DFT results

[SevenNet-0 (machine-learned potential)] Li₂Lu₂Pd₂SiGe (No. 156), SL with (m, n) = (3, 3): E_form = -0.7 eV/atom
[r2SCAN] HfTiO (No. 10), SL with (m, n) = (1, 1): E_form = -1.9 eV/atom
[SevenNet-0 (machine-learned potential)] SrCaAu2Bi2 (P3m1), 1 + 1 superlattice: E_form = -0.7 eV/atom
[r2SCAN] In₂Au₄BiSb (No. 38), SL with (m, n) = (2, 2): E_form = -0.1 eV/atom
[r2SCAN] GeBi₂S₂Te₂ (No. 44): E_form = -0.2 eV/atom
[PET-MAD-S 1.6 (machine-learned potential)] Nb₂AsP (No. 8): E_form = -1.0 eV/atom
[r²SCAN+SOC] CuPtAl₃ (No. 13), SL with (m, n) = (2, 2) (remark: doubtful: it includes the strain energy of another functional's geometry): E_form = -0.6 eV/atom
[PET-MAD-S 1.6 (machine-learned potential)] NbAs₂ (No. 12): E_form = -0.6 eV/atom
[HSE06] KNaCu₂TeSe (No. 164), SL with (m, n) = (2, 2): E_form = -0.7 eV/atom
[PET-MAD-S 1.6 (machine-learned potential)] MoWBC₂ (No. 44), SL with (m, n) = (3, 3): E_form = 0.3 eV/atom
[rSCAN] SrYLuH₈ (No. 47), SL with (m, n) = (1, 1) (remark: doubtful: it includes the strain energy of another functional's geometry): E_form = -0.5 eV/atom
[vdW-DF3-opt1] Zr₄TaWAu₂ (No. 123), SL with (m, n) = (1, 1) (remark: doubtful: it includes the strain energy of another functional's geometry): E_form = -0.3 eV/atom
[HSE06] YGe₃ (No. 63): E_form = -0.5 eV/atom
[LDA] MgCu₂SnSe₂S₂ (No. 3), SL with (m, n) = (1, 1): E_form = -0.6 eV/atom
[OFR2] YPtSi2 (Cmcm) (remark: doubtful: it includes the strain energy of another functional's geometry): E_form = -1.0 eV/atom
[r2SCAN] D022 VNi₃: E_form = -0.2 eV/atom
[vdW-DF-cx] Ni4InSb (F-43m): E_form = 0.1 eV/atom
[PET-MAD-S 1.6 (machine-learned potential)] Cu₂AlGaTe₄ (No. 7), SL with (m, n) = (2, 2): E_form = -0.4 eV/atom
[PET-MAD-S 1.6 (machine-learned potential)] AgPSe (Pnma): E_form = -0.1 eV/atom
[PBEsol] AgGa₃AsPSe₂ (No. 25), SL with (m, n) = (3, 3): E_form = -0.4 eV/atom
[MACE-MPA-0 (machine-learned potential)] MnCu₄ZnInGa (No. 123), SL with (m, n) = (1, 1) (remark: doubtful: it relaxed to a cell whose proportions differ from the given one's by over 8%): E_form = 0.0 eV/atom
[LDA] LaVN₂ (No. 123) (remark: doubtful: it includes the strain energy of another functional's geometry): E_form = -1.4 eV/atom
[PET-OMat-S (machine-learned potential)] RbGaS₂ (No. 40): E_form = -1.0 eV/atom
[r²SCAN-L] K₂Na₂PoTe (No. 99), SL with (m, n) = (1, 1): E_form = -1.1 eV/atom